DFT results

The Sc(Hf)-Ti(Hf) complex in orthorhombic hafnium dioxide in Pca2_1, orthorhombic (charge 0, spin 1/2, about C1 symmetry, nucleus: Sc with 7 O at 2.05 to 2.38 Å, part of the defect, 2.38 Å from the atom with the most spin) was studied in PBEsol on HSE06 geometries (remark: not checked against measurements; a lower, rearranged state exists; the electron may be partly the host's own), where its nuclear quadrupole coupling constant of ⁴⁵Sc equals -22.7 MHz.
Within DFT (r2SCAN), the Zn(Al)-V(N) complex in aluminum nitride (net spin 0 μB at charge +2 and 1 μB at charge +1) (remark: this method missed its lab check) is found to have a (+/2+) CTL above the VBM of 0.73 eV and a (+/2+) CTL below the CBM of 4.17 eV.
Te(O) in bixbyite indium sesquioxide (charge +1, spin 1/2, about C1 symmetry, nucleus: In with 6 O at 2.16 to 2.21 Å, 5.2 Å from the atom with the most spin) was studied in DD-PBE0 on HSE06 geometries (remark: this charge is never the stable one), where its NQCC of ¹¹⁵In equals 150 MHz and its ∫(ρ↑ − ρ↓) dV over the atom's Voronoi cell equals 0.003 electrons.
Within optB88-vdW//rev-vdW-DF2, Ir(100): cyclo[CCCH2CH2CCCH2CH2]* → cyclo[CCCH2CH2CCCH2CH]* + H* (remark: the same calculation in rev-vdW-DF2 missed its lab check) is found to have a forward activation barrier from the adsorbed reactant of 0.91 eV.